Calculated properties

The 12 non-hydroxyl O atoms (those within 4 Å of the defect) at interstitial H (charge +1; as a hydroxyl; nearest metals Zn at 2.3 Å, Ga at 2.3 Å, Zn at 2.4 Å, Ga at 2.6 Å and Ga at 2.6 Å) in a-GaZnO (Ga:Zn = 1:1) was studied in r²SCAN (remark: not checked against measurements; a learned potential made the glass; without the cell's charged background, about 0.2 eV higher per unit of positive charge), where its average initial-state O 1s core-level binding energy shift relative to the same atoms in the defect-free structure equals 0.12 eV.
The 12 O atoms (those within 4 Å of the defect) at interstitial H (charge -1; as H on metal; nearest metals Zn at 1.6 Å, Ga at 1.7 Å, Ga at 3.2 Å, Ga at 3.5 Å and Zn at 3.6 Å) in amorphous InGaZnO_x (In/Ga/Zn molar ratio 2/3/1) was studied in r²SCAN (remark: not checked against measurements; a learned potential made the glass; usually not the lowest form at this charge; without the cell's charged background, about 0.2 eV higher per unit of positive charge), where its average initial-state O 1s core-level binding energy shift relative to the same atoms in the defect-free structure equals -0.09 eV.
The 22 O atoms (those within 4 Å of the defect) at an O vacancy with one H 4.8 Å away (charge -1; as H on metal; the missing O was bonded to 1 In and 2 Zn; the metals nearest to the vacant site are In at 1.4 Å, Zn at 2.0 Å, Zn at 2.5 Å, Zn at 3.1 Å and Zn at 3.3 Å) in amorphous InGaZnO_x (In/Ga/Zn molar ratio 1/1/2) was studied in r²SCAN (remark: not checked against measurements; a learned potential made the glass; metals trap two of the electrons, and in HSE06 such forms are almost never as stable as charge +1; without the cell's charged background, about 0.2 eV higher per unit of positive charge), where its average initial-state O 1s core-level binding energy shift relative to the same atoms in the defect-free structure equals -0.15 eV.
The 13 O atoms (those within 4 Å of the defect) at interstitial H (charge -1; as H on metal; nearest metals Ga at 1.7 Å, In at 1.9 Å, Ga at 3.1 Å, Ga at 3.2 Å and In at 3.2 Å) in a-InGaO (In:Ga = 1:2) was studied in r²SCAN (remark: not checked against measurements; a learned potential made the glass; usually not the lowest form at this charge; includes a lasting rearrangement of the glass; without the cell's charged background, about 0.2 eV higher per unit of positive charge), where its average initial-state O 1s core-level binding energy shift relative to the same atoms in the defect-free structure equals -0.03 eV.
Within r²SCAN, the 11 O atoms (those within 4 Å of the defect) at interstitial H (charge -1; as H on metal; nearest metals In at 1.9 Å, In at 1.9 Å, Ga at 3.2 Å, Ga at 3.3 Å and Ga at 3.3 Å) in amorphous InGaZnO_x (In/Ga/Zn molar ratio 3/1/1) (remark: not checked against measurements; a learned potential made the glass; usually not the lowest form at this charge; without the cell's charged background, about 0.2 eV higher per unit of positive charge) is found to have an average initial-state O 1s core-level binding energy shift relative to the same atoms in the defect-free structure of -0.13 eV.
The 12 O atoms (those within 4 Å of the defect) at an O vacancy (charge +2; the missing O was bonded to 1 In and 2 Ga; nearest metals Ga at 1.9 Å, Ga at 2.1 Å, In at 2.4 Å, In at 3.4 Å and In at 3.6 Å) in a-InGaO (In:Ga = 1:1) was studied in r²SCAN (remark: not checked against measurements; a learned potential made the glass; without the cell's charged background, about 0.2 eV higher per unit of positive charge), where its average initial-state O 1s core-level binding energy shift relative to the same atoms in the defect-free structure equals 0.39 eV.
Within r²SCAN, the 15 O atoms (those within 4 Å of the defect) at an O vacancy holding one H (charge -1; as H on metal; the missing O was bonded to 2 In and 2 Zn; nearest metals In at 1.9 Å, Zn at 2.1 Å, Zn at 2.1 Å, In at 2.2 Å and Zn at 3.5 Å) in amorphous In-Zn oxide (In:Zn = 1:2) (remark: not checked against measurements; a learned potential made the glass; it may ionize in a larger cell; metals trap two of the electrons, and in HSE06 such forms are almost never as stable as charge +1; without the cell's charged background, about 0.2 eV higher per unit of positive charge) is found to have an average initial-state O 1s core-level binding energy shift relative to the same atoms in the defect-free structure of -0.01 eV.
The 10 O atoms (those within 4 Å of the defect) at an O vacancy holding one H (charge +1; as H on metal; the missing O was bonded to 2 Ga and 1 Zn; nearest metals Ga at 1.6 Å, Zn at 1.9 Å, Ga at 2.1 Å, Zn at 3.4 Å and Zn at 3.7 Å) in a-GaZnO (Ga:Zn = 2:1) was studied in r²SCAN (remark: not checked against measurements; a learned potential made the glass; without the cell's charged background, about 0.2 eV higher per unit of positive charge), where its average initial-state O 1s core-level binding energy shift relative to the same atoms in the defect-free structure equals -0.24 eV.
The 11 non-hydroxyl O atoms (those within 4 Å of the defect) at interstitial H (charge -1; as a hydroxyl; nearest metals Zn at 2.2 Å, Zn at 2.4 Å, Zn at 2.5 Å, In at 3.0 Å and In at 3.1 Å) in amorphous InGaZnO_x (In/Ga/Zn molar ratio 3/2/1) was studied in r²SCAN (remark: not checked against measurements; a learned potential made the glass; the structure isn't a minimum in HSE06; it may ionize in a larger cell; metals trap two of the electrons, and in HSE06 such forms are almost never as stable as charge +1; without the cell's charged background, about 0.2 eV higher per unit of positive charge), where its average initial-state O 1s core-level binding energy shift relative to the same atoms in the defect-free structure equals 0.01 eV.
Within r²SCAN, the 13 O atoms (those within 4 Å of the defect) at an O vacancy holding one H (charge -1; as H on metal; the missing O was bonded to 1 Ga and 2 Zn; nearest metals Ga at 1.5 Å, Zn at 1.5 Å, Zn at 1.9 Å, Zn at 3.1 Å and Zn at 3.2 Å) in amorphous Ga-Zn oxide (Ga:Zn = 1:5) (remark: not checked against measurements; a learned potential made the glass; it may ionize in a larger cell; metals trap two of the electrons, and in HSE06 such forms are almost never as stable as charge +1; without the cell's charged background, about 0.2 eV higher per unit of positive charge) is found to have an average initial-state O 1s core-level binding energy shift relative to the same atoms in the defect-free structure of -0.09 eV.
The 13 O atoms (those within 4 Å of the defect) at an O vacancy holding one H (charge -1; as H on metal; the missing O was bonded to 2 Ga and 1 Zn; nearest metals Zn at 1.6 Å, Ga at 1.7 Å, Ga at 1.9 Å, Ga at 3.2 Å and Ga at 3.2 Å) in amorphous InGaZnO_x (In/Ga/Zn molar ratio 1/4/1) was studied in r²SCAN (remark: not checked against measurements; a learned potential made the glass; metals trap two of the electrons, and in HSE06 such forms are almost never as stable as charge +1; without the cell's charged background, about 0.2 eV higher per unit of positive charge), where its average initial-state O 1s core-level binding energy shift relative to the same atoms in the defect-free structure equals -0.15 eV.
The model's 4 O atoms bonded to two Al and one In in the amorphous Al2O3 in a stack of amorphous Al2O3 on amorphous InGaZnO4 was studied in PBEsol on HSE06 geometries (remark: atoms' shifts narrowly missed their lab check; one small model of the interface), where its mean O 1s chemical shift (initial state) from the average binding energy in the bulk-like region of the amorphous Al2O3 equals 0.03 eV, its minimum initial-state ΔBE(O 1s) vs. mean line in the a-Al2O3 interior equals -0.35 eV and its maximum initial-state O 1s core-level shift relative to the mean line inside the amorphous Al2O3 equals 0.23 eV.
Within r²SCAN, the 13 O atoms (those within 4 Å of the defect) at an O vacancy (charge 0; the missing O was bonded to 2 In and 1 Ga; nearest metals In at 1.6 Å, Ga at 1.7 Å, In at 2.6 Å, In at 3.3 Å and In at 3.6 Å) in a-InGaO (In:Ga = 2:1) (remark: not checked against measurements; a learned potential made the glass) is found to have an average initial-state O 1s core-level binding energy shift relative to the same atoms in the defect-free structure of -0.03 eV.
Within r²SCAN, the 11 O atoms (those within 4 Å of the defect) at an O vacancy (charge +2; the missing O was bonded to 4 In; nearest metals In at 2.3 Å, In at 2.5 Å, In at 2.5 Å, In at 3.1 Å and In at 3.6 Å) in amorphous InGaZnO_x (In/Ga/Zn molar ratio 10/1/1) (remark: not checked against measurements; a learned potential made the glass; without the cell's charged background, about 0.2 eV higher per unit of positive charge) is found to have an average initial-state O 1s core-level binding energy shift relative to the same atoms in the defect-free structure of 0.28 eV.
The 14 O atoms (those within 4 Å of the defect) at an O vacancy holding one H (charge +1; as H on metal; the missing O was bonded to 1 Ga and 3 Zn; nearest metals Ga at 1.7 Å, Zn at 2.0 Å, Zn at 2.1 Å, Zn at 2.6 Å and Zn at 3.4 Å) in amorphous InGaZnO_x (In/Ga/Zn molar ratio 1/3/6) was studied in r²SCAN (remark: not checked against measurements; a learned potential made the glass; without the cell's charged background, about 0.2 eV higher per unit of positive charge), where its average initial-state O 1s core-level binding energy shift relative to the same atoms in the defect-free structure equals 0.08 eV.
The 15 O atoms (those within 4 Å of the defect) at an O vacancy holding one H (charge +1; as H on metal; the missing O was bonded to 1 In and 2 Zn; nearest metals Zn at 1.9 Å, Zn at 2.0 Å, In at 2.1 Å, In at 3.3 Å and Ga at 3.4 Å) in amorphous InGaZnO_x (In/Ga/Zn molar ratio 3/1/2) was studied in r²SCAN (remark: not checked against measurements; a learned potential made the glass; without the cell's charged background, about 0.2 eV higher per unit of positive charge), where its average initial-state O 1s core-level binding energy shift relative to the same atoms in the defect-free structure equals 0.15 eV.